Computed values

CuV2O6 [P-1], -2.4% biaxial strain in the (001) plane
functional: HSE06 hybrid DFT
maximum first-shell V–neighbour separation r_max: 2.013 Å
strain perpendicular to the (001) plane: 1.631 %

TiMn2Ga5 [I4/mmm]
functional: optB88-vdW
remark: doubtful: it includes the strain energy of another functional's geometry
formation energy: -0.18 eV atom⁻¹

MgLa4Ag2Zn [R-3m], -0.5% uniaxial strain along [0001]
functional: v2-sregTM
density of states within about 0.2 eV of the Fermi energy: 1.167 states/eV per atom

SnIn2GeS4 [P2/m]
functional: r2SCAN meta-GGA
mean atomic volume: 22.2 Å³ per atom

TiAlCuSe4 [I-4]
functional: optB88-vdW
formation energy: -0.80 eV atom⁻¹

tetragonal HfO2, -0.8% uniaxial deformation along [110]
functional: GLLB-SC
CBM effective mass: 0.98 mₑ

In3CuP2Te2 [P-4m2]
functional: vdW-DF3-opt1
remark: doubtful: it includes the strain energy of another functional's geometry
formation energy: -0.19 eV atom⁻¹

Ba5Al6 [P-6m2]
functional: PET-OMat-S (machine-learned potential)
lowest optical phonon frequency at Γ (imaginary shown as negative): 41.94 cm-1